Simulation summary

polar orthorhombic (Pca21) ZrO2 with Sr on 3.12% of the cation sites and compensating vacancies on 1.56% of the O sites ((111)-oriented film, ε = +1% (biaxial), one Zr31SrO63 special quasirandom structure, monodomain, x1 along the long cell axis, x3 along P referenced to fluorite) was studied in DFT (PBEsol) (remark: not checked against measurements), where its elastic stiffness C44 equals 75 GPa, its elastic stiffness C55 equals 69 GPa and its elastic stiffness C66 equals 100 GPa. Within DFT (PBEsol), polar orthorhombic (Pca21) Hf0.5Zr0.5O2 with uncompensated vacancies on 1.56% of the O sites (stress-free, one quasi-random Hf16Zr16O63 cell, single domain, axis 1 the long one and 3 along the polarization as counted from fluorite) (remark: not checked against measurements) is found to have an elastic stiffness C44 of 86 GPa, an elastic stiffness C55 of 89 GPa and an elastic stiffness C66 of 128 GPa. polar orthorhombic (Pca21) ZrO2 with Sr on 6.25% of the cation sites and compensating vacancies on 3.12% of the O sites (zero stress, single Zr30Sr2O62 SQS, single domain, axis 1 ∥ long axis, axis 3 ∥ P (fluorite reference)) was studied in DFT-LDA (remark: not checked against measurements), where its elastic stiffness C44 equals 81 GPa, its elastic stiffness C55 equals 76 GPa and its elastic stiffness C66 equals 102 GPa. the polar Pca2₁ phase of HfO2 with 6.25 cat.% Ti ((111)-oriented film, ε = -1% (biaxial), one Hf30Ti2O64 special quasirandom structure, monodomain, x1 along the long cell axis, x3 along P referenced to fluorite) was studied in r2SCAN+rVV10 (remark: not checked against measurements), where its elastic stiffness C44 equals 98 GPa, its elastic stiffness C55 equals 102 GPa and its elastic stiffness C66 equals 145 GPa. Within DFT-LDA, cation–anion codoped Pca2₁ Hf0.5Zr0.5O2 (Ta on 6.25% of cation sites, N on 3.12% of anion sites) (zero stress, single Hf15Zr15Ta2O62N2 SQS, single domain, axis 1 ∥ long axis, axis 3 ∥ P (fluorite reference)) (remark: not checked against measurements) is found to have an elastic stiffness C44 of 91 GPa, an elastic stiffness C55 of 97 GPa and an elastic stiffness C66 of 137 GPa. the polar Pca2₁ phase of Hf0.5Zr0.5O2 with 6.25 cat.% Ce ((001)-oriented film, ε = -3% (biaxial), one Hf15Zr15Ce2O64 special quasirandom structure, monodomain, x1 along the long cell axis, x3 along P referenced to fluorite) was studied in r2SCAN+rVV10 (remark: not checked against measurements), where its elastic stiffness C44 equals 95 GPa, its elastic stiffness C55 equals 104 GPa and its elastic stiffness C66 equals 153 GPa. Within DFT (PBEsol), polar orthorhombic (Pca21) ZrO2 with Cd on 6.25% of the cation sites and compensating vacancies on 3.12% of the O sites (zero stress, single Zr30Cd2O62 SQS, single domain, axis 1 ∥ long axis, axis 3 ∥ P (fluorite reference)) (remark: not checked against measurements) is found to have an elastic stiffness C44 of 71 GPa, an elastic stiffness C55 of 71 GPa and an elastic stiffness C66 of 99 GPa. polar orthorhombic (Pca21) HfO2 with Y on 6.25% of the cation sites and compensating vacancies on 1.56% of the O sites ((001)-oriented film, ε = -1% (biaxial), one Hf30Y2O63 special quasirandom structure, monodomain, x1 along the long cell axis, x3 along P referenced to fluorite) was studied in r2SCAN+rVV10 (remark: not checked against measurements), where its elastic stiffness C44 equals 94 GPa, its elastic stiffness C55 equals 92 GPa and its elastic stiffness C66 equals 134 GPa.